alpha-Al$_{2}$O$_{3}$ (R$\bar{3}$c, No. 167), Al-site As, neutral
functional: r²SCAN + T-matrix
remark: not checked against measurements
first (lowest) phonon-scattering resonance frequency, from phase shifts, whether sharp or broad: 4.9 THz

low-cristobalite SiO$_{2}$(101) (single-silanol coverage: 4.9 nm⁻²), band of the N-H stretch of NH bonded to N and Ru (one mode per cell) at the reacting site after the step O-Ru(EtCp)* + N2H4 → O-Ru(NHNH2)* + EtCpH (earlier: Ru(EtCp)(dmpd) binds at O-H and loses dmpd as Hdmpd; dmpd = 2,4-dimethylpentadienyl), 1.6 nm² cell
functional: r²SCAN+rVV10
remark: not checked against measurements; the product may have lower forms
infrared intensity per cell for polarization perpendicular to the surface: 1.1 km/mol

SiH$_{2}$I$_{2}$ + BBr$_{3}$ → SiHBrI$_{2}$ + BHBr$_{2}$ (gas-phase ligand exchange)
functional: r²SCAN-D4//ωB97X-D3(BJ)
remark: not checked against measurements
Δ$_{r}$H(298 K): -19.7 kJ mol⁻¹

Ag-doped monoclinic HfO$_{2}$ (P21/c) with Ag on 6.25% of cation sites and charge-compensating vacancies on 4.69% of O sites, stress-free, one quasi-random Hf30Ag2O61 cell
functional: r²SCAN+rVV10
remark: not checked against measurements
relative energy (polar Pca2_1 phase = 0): -37.4 meV per formula unit

wurtzite GaN (P63mc), Li on Ga's site next to interstitial F, net spin 1 μB at charge -2 and 0 μB at charge -3
functional: HSE06 hybrid DFT
remark: the pair isn't bound at some charges
configuration-coordinate difference ΔQ between the q = -2 and q = -3 equilibrium geometries: 2.70 amu^½ Å
largest atomic displacement between the -2 and -3 charge states: 0.37 Å

gaseous CrO2H2, name: dihydridodioxochromium
functional: G0W0@ωB97X-D3(BJ)//ωB97X-D3(BJ)
remark: not checked against measurements
E$_{B}$ of occupied level 1 (numbered from the HOMO, degenerate levels grouped): 12.4 eV
E$_{B}$ of occupied level 2 (numbered from the HOMO, degenerate levels grouped): 12.7 eV
E$_{B}$ of occupied level 3 (numbered from the HOMO, degenerate levels grouped): 13.2 eV
E$_{B}$ of occupied level 4 (numbered from the HOMO, degenerate levels grouped): 14.0 eV
E$_{B}$ of occupied level 5 (numbered from the HOMO, degenerate levels grouped): 14.0 eV
E$_{B}$ of occupied level 6 (numbered from the HOMO, degenerate levels grouped): 14.5 eV

m-O$_{2}$Zr, Zr-site Os, charge -1, spin 1/2, about C1 symmetry, nucleus: O with 3 Zr at 2.14 to 2.29 Å and 1 Os at 2.21 Å, 2.21 Å from the atom with the most spin
functional: DD-PBE0 on HSE06 geometries
¹⁷O hyperfine coupling (A$_{xx}$ + A$_{yy}$ + A$_{zz}$)/3: -4.00 MHz
anisotropic part b of the ¹⁷O hyperfine interaction (A∥ = a$_{iso}$ + 2b): -2.29 MHz
¹⁷O NQCC: -2.50 MHz
spin-up minus spin-down electron count in the atom's Voronoi cell: 0.015 electrons

amorphous In-Ga oxide (In:Ga = 1:5), Ga atom (bonded to 4 O; 3.44 Å from the defect) (the higher in shift of 2 such) at an O vacancy with one H 2.2 Å away (charge -1; as H on metal; the missing O was bonded to 3 Ga; the metals nearest to the vacant site are Ga at 1.5 Å, Ga at 1.6 Å, Ga at 2.2 Å, In at 3.2 Å and Ga at 3.4 Å)
functional: r2SCAN meta-GGA
remark: not checked against measurements; a learned potential made the glass; metals trap two of the electrons, and in HSE06 such forms are almost never as stable as charge +1; without the cell's charged background, about 0.2 eV higher per unit of positive charge; with the core hole its sign may differ
initial-state Ga 1s core-level binding energy shift relative to the Ga average in the defect-free film: 0.21 eV
Ga 1s binding energy shift in the initial-state approximation, relative to the same atom without the defect: -0.04 eV

amorphous InGaZnO_x (In/Ga/Zn molar ratio 1/3/2), O atom (bonded to 2 Ga and 1 Zn at 1.85 to 2.00 Å), defect-free, quenched sample 8
functional: r²SCAN with semicore states
remark: such values missed their lab check; a learned potential made the glass
¹⁷O quadrupole coupling constant (C_Q): 5.00 MHz

ZrN (Fm-3m), free-standing 3.04 nm thick (111) film, 23 atomic layers, both faces Zr-terminated, 300 K, current along [1-21]
functional: RPBE on rescaled r²SCAN geometries
remark: not checked against measurements; functionals differ widely on its moments; another spin state competes
ballistic conductance per unit width G/W: 23.8 G₀/nm
area-specific ballistic conductance G$_{bal}$/A: 0.602 ×10¹⁵ S/m²
ballistic G/A as a fraction of the bulk value: 0.538
conductivity relative to bulk at the same constant relaxation time: 0.327
relative contribution of the higher-conductance spin channel to the ballistic conductance: 50 %

H$_{2}$ adsorbed on Ru(0001) precovered with 1.9 Me-amd per nm², 1.59 nm² cell, Me-amd: N,N'-dimethylacetamidinate
functional: r²SCAN+rVV10//rev-vdW-DF2
remark: the same calculation in rev-vdW-DF2 missed its lab check on clean surfaces
E$_{ads}$ (negative if bound): -0.65 eV

CH4 adsorbed on Al/Cu-terminated θ-CuAl2(101)
functional: detailed balance with unit sticking on optB88-vdW//rev-vdW-DF2
remark: the same calculation in rev-vdW-DF2 missed its lab check on binding energies
log₁₀ of the desorption rate coefficient in s⁻¹ at 200 °C: 10.9
log₁₀ of the desorption rate coefficient in s⁻¹ at 300 °C: 11.0
log₁₀ of the desorption rate coefficient in s⁻¹ at 400 °C: 11.0